Computed values

glassy InGaZnO4, O atom (bonded to 1 In, 1 Ga and 2 Zn; 3.55 Å from the defect) at an O vacancy (charge +2; the missing O was bonded to 1 In and 3 Zn; nearest metals Zn at 2.2 Å, In at 2.2 Å, Zn at 2.4 Å, Zn at 2.5 Å and Zn at 3.3 Å) | LAK on r2SCAN geometries (remark: such values missed their lab check; a learned potential made the glass) | ¹⁷O QCC (C_Q): 1.95 MHz